DFT results

DFT (r2SCAN) predicts that an O atom (bonded to 1 In, 1 Ga and 1 Zn; 3.68 Å from the defect) at an O vacancy (charge 0; the missing O was bonded to 1 Ga and 3 Zn; nearest metals Ga at 1.5 Å, Zn at 1.5 Å, Zn at 2.6 Å, Zn at 2.7 Å and Ga at 3.6 Å) in amorphous-phase InGaZnO4 (remark: such values missed their lab check; a learned potential made the glass) has a quadrupole coupling C_Q of ¹⁷O of 4.90 MHz and a field-gradient asymmetry η of 0.26.